DFT results

At the PET-MAD-S 1.6 (machine-learned potential) level, BaCaMo$_2$N$_2$ [P$\bar{4}$m2, no. 115] shows a formation energy of -0.3 eV per atom. At the DFT-r2SCAN level, ZrAl$_3$ (zirconium trialuminide) [Pm$\bar{3}$m, no. 221] (under an applied pressure of 12 GPa) shows a lowest optical phonon at the zone centre (negative if imaginary) of 252.3 cm⁻¹.